Calculated properties

r2SCAN+U gives InNi2BiO6 (R3) a rms displacement at 298 K (Bi, c) of 0.060 Å, a rms displacement at 298 K (Bi, perpendicular to c) of 0.056 Å, a rms displacement at 298 K (Ni, c) of 0.069 Å, a rms displacement at 298 K (Ni, perpendicular to c) of 0.064 Å, a rms displacement at 298 K (In, c) of 0.069 Å and a rms displacement at 298 K (In, perpendicular to c) of 0.062 Å. r2SCAN meta-GGA predicts that SrCaFe2As2F2 (P4mm) has an energy of formation of -2.02 eV per atom. r2SCAN meta-GGA predicts that Sc2O2Se (P63/mmc) (at 300 K) has a median free path (heat carriers) of 26 nm, a median speed (heat carriers) of 3.5 km/s and a median lifetime (heat carriers) of 7.7 ps. r2SCAN+rVV10 gives CdSe (P63/m) (at 300 K) a frequency below which heat is carried in 100 nm grains (50%) of 27 cm-1 and a frequency below which heat is carried in 100 nm grains (90%) of 101 cm-1. r2SCAN+U and HSE06 predicts that CrIn3F6 (R-3) has a strongest infrared line of 459 cm-1, a strongest infrared line's intensity of 1265 km/mol, a total infrared intensity of 3986 km/mol and a highest polar longitudinal frequency of 523 cm-1. r2SCAN+rVV10 predicts that RhSbS4 (C2/m) (at 300 K) has a lattice thermal conductivity within one 100 nm grain (a) of 1.5 W/(m K), a lattice thermal conductivity within one 100 nm grain (b) of 20 W/(m K) and a lattice thermal conductivity within one 100 nm grain (c) of 16 W/(m K). r2SCAN meta-GGA gives the Sn 3d core level of β-tin selenide (Cmcm) (reference: white tin, in space group 141) a binding energy from the valence band top of 485.63 eV, a binding energy shift of 0.73 eV, an initial state part of the shift of 0.07 eV and a screening part of the shift of 0.66 eV. r2SCAN meta-GGA predicts that Zn2MoO7Se (P2_1) (at 300 K) has a median free path (heat carriers) of 13 nm, a median speed (heat carriers) of 2.1 km/s and a median lifetime (heat carriers) of 4.9 ps. r2SCAN meta-GGA gives Rb2LiCoH6 (P-3m1) (at 300 K) a median speed (heat carriers along the worst direction) of 1.5 km/s and a median lifetime (heat carriers along the worst direction) of 13 ps. r2SCAN meta-GGA predicts that KRh2As2 (I4/mmm) (remark: without LO-TO splitting) has a top optical phonon of 268 cm⁻¹. r2SCAN meta-GGA gives Sr2ScAlO5 (Cmc21) (at 600 K) a median speed (heat carriers along the best direction) of 2.3 km/s and a median lifetime (heat carriers along the best direction) of 1.5 ps. r2SCAN + SOC predicts that electrons in tellurium dioxide (P-1) has a Seebeck coefficient at 600 K (doping 1e+18 per cm³) of -714 μV/K, a Seebeck coefficient at 600 K (doping 1e+19 per cm³) of -515 μV/K, a Seebeck coefficient at 600 K (doping 1e+20 per cm³) of -319 μV/K and a Seebeck coefficient at 600 K (doping 1e+21 per cm³) of -133 μV/K.